According to harmonic transition-state theory on r2SCAN+rVV10//rev-vdW-DF2, the reaction Ru(Me-amd)2(CO)2* → Ru(Me-amd)(CO)2* + Me-amd* on Ru(10-15) precovered with 10.6 B per nm² (1.69 nm² cell, Me-amd: N,N'-dimethylacetamidinate) (remark: the same calculation in rev-vdW-DF2 missed its lab check on clean surfaces' barriers; the surface itself rearranges; the search may have missed a lower arrangement of the layer; only an estimate, as no saddle converged; may be too fast, as any rise to the separated fragments isn't counted) has a reactive sticking coefficient at 300 °C (log10) of 0.0.

At the harmonic transition-state theory on RPBE//rev-vdW-DF2 level, the reaction Rh(EtCp)(cod)* → Rh(cyclo[CH2CH2CHCHCH2CHCHCH])(EtCp)* + H* on Rh(211) (cod: 1,5-cyclooctadiene) shows a reactive sticking coefficient at 300 °C (log10) of -11.3.

According to harmonic transition-state theory on r2SCAN+rVV10//rev-vdW-DF2, the splitting of surface-bound AlI3 into surface-bound AlI2 and I on the Al/Rh-terminated (110) face of RhAl already carrying 15.8 adsorbed rhodium atoms per square nanometer (1.01 nm² surface supercell) (remark: the same calculation in rev-vdW-DF2 missed its lab check on clean surfaces' barriers; the surface itself rearranges; may be too fast, as any rise to the separated fragments isn't counted) has a reactive sticking coefficient at 300 °C (log10) of 0.0.

According to harmonic transition-state theory on optB88-vdW//rev-vdW-DF2, the reaction MoCl5* → MoCl4* + Cl* on Mo(321) precovered with 5.4 Al per nm² (1.11 nm² cell) (remark: the same calculation in rev-vdW-DF2 missed its lab check on clean surfaces' barriers; may be too fast, as any rise to the separated fragments isn't counted) has a reactive sticking coefficient at 300 °C (log10) of 0.0.

At the harmonic transition-state theory on optB88-vdW//rev-vdW-DF2 level, the reaction Ir(hfac)(CO)2* → Ir(hfac)(CO)* + CO* on Ir(111) precovered with 7.4 Si per nm² (1.61 nm² cell, hfac: hexafluoroacetylacetonate) (remark: the same calculation in rev-vdW-DF2 missed its lab check on clean surfaces' barriers; the barrier may be too high, as the path starts above the reactants' lowest state; may be too fast, as any rise to the separated fragments isn't counted) shows a reactive sticking coefficient at 300 °C (log10) of 0.0.

At the harmonic transition-state theory on RPBE//rev-vdW-DF2 level, the reaction Ni(CH2CHCH2)(Cp)* → Ni(Cp)* + CH2CHCH2* on Ni/Si-terminated NiSi(111) precovered with 2.6 H per nm² (1.16 nm² cell) (remark: the barrier may be too high, as the path starts above the reactants' lowest state; the layer rearranges into a higher form than its reference, and a lower one may exist; may be too fast, as any rise to the separated fragments isn't counted) shows a log₁₀ of the reaction probability per gas-surface collision at 300 °C, without blocking by the layer of -14.7.

According to harmonic transition-state theory on optB88-vdW//rev-vdW-DF2, the reaction SiH3CH3* → CH3* + SiH3* on Si-terminated tetragonal WSi2(112) precovered with 18.5 W per nm² (1.24 nm² cell) (remark: the same calculation in rev-vdW-DF2 missed its lab check on clean surfaces' barriers; the layer is metastable; only an estimate, as no saddle converged; further bonds break past the saddle) has a reactive sticking coefficient at 300 °C (log10) of 0.0.

At the harmonic transition-state theory on rev-vdW-DF2 level, the reaction Al(C2H5)3* → Al(C2H5)2* + C2H5* on Al-terminated γ-TiAl(110) precovered with 3.7 N(CH3)2 per nm² (1.37 nm² cell) (remark: this method missed its lab check on clean surfaces' barriers; the barrier may be far too high, as the path may not begin at the reactant's lowest pose; the layer rearranges into a higher form than its reference, and a lower one may exist; getting through the layer probably has a higher barrier; may be too fast, as any rise to the separated fragments isn't counted) shows a log₁₀ of the reaction probability per gas-surface collision at 300 °C, without blocking by the layer of -9.1.

According to harmonic transition-state theory on optB88-vdW//rev-vdW-DF2, Al(Me-amd)(C2H5)2* → Al(Me-amd)(C2H5)* + C2H5* on the Al/Sc-terminated Al3Sc(111) surface (Me-amd: N,N'-dimethylacetamidinate) (remark: the same calculation in rev-vdW-DF2 missed its lab check on barriers) has a reactive sticking coefficient at 300 °C (log10) of -0.5.

According to harmonic transition-state theory on optB88-vdW//rev-vdW-DF2, Co(CO)3(NO)* → Co(CO)2(NO)* + CO* on Co-precovered, Si-terminated CoSi2(111) (5.4 Co/nm²) (1.12 nm² surface supercell) (remark: the same calculation in rev-vdW-DF2 missed its lab check on clean surfaces' barriers; no saddle was found on the path; may be too fast, as any rise to the separated fragments isn't counted) has a reactive sticking coefficient at 300 °C (log10) of 0.0.

According to harmonic transition-state theory on r2SCAN+rVV10//rev-vdW-DF2, the reaction CoCp2* → Co(cyclo[CCHCHCHCH])(Cp)* + H* on Co/Si-terminated CoSi(100) precovered with 2.6 N(CH3)2 per nm² (1.56 nm² surface supercell) (remark: the same calculation in rev-vdW-DF2 missed its lab check on clean surfaces' barriers; any barrier to entering the layer is left out; the slab's lower magnetic state isn't used; may be too fast, as any rise to the separated fragments isn't counted) has a log₁₀ of the reaction probability per gas-surface collision at 300 °C, without blocking by the layer of 0.0.

According to harmonic transition-state theory on rev-vdW-DF2, the dissociation of SiHCl3* into SiCl3* and H* on the Si-terminated C54 TiSi2(111) surface precovered with 10.3 Cl atoms/nm² (1.36 nm² surface supercell) (remark: this method missed its lab check on clean surfaces' barriers; the layer has a lower arrangement that the search missed; the barrier may be too high, as the path starts above the reactants' lowest state; the surface itself rearranges; counts from the reactant's rearranged layer; the top may be too high, as its layer is in a higher form than the reactant's; may include a further rebuilding of the surface; a lower path, on which other bonds change too, may exist; may be too fast, as any rise to the separated fragments isn't counted) has a log₁₀ of the reaction probability per gas-surface collision at 300 °C, without blocking by the layer of -17.2.